Computed values

With HSE06 on r2SCAN+rVV10 geometries, we obtain for an isolated slab with 2 metal-atom layers built from bulk ferroelectric Pca21 ZrO$_2$ in the (010) orientation (polar axis c, with 2 H2O taken up on each face per 27 Å² cell) (remark: not checked against measurements) an energy relative to the bulk monoclinic (P21/c) phase and free H2O at 0 K of 18.7 meV per cation.